Simulation summary

| compound | space group | theory | result |
|---|---|---|---|
| scheelite-type neodymium niobate | - | HSE06 hybrid DFT | maximum local spin moment 2.820 Bohr magnetons |
| MoW7 | P4/mmm | DFT (PBEsol) | density of states within about 0.2 eV of the Fermi energy 0.518 states/eV per atom |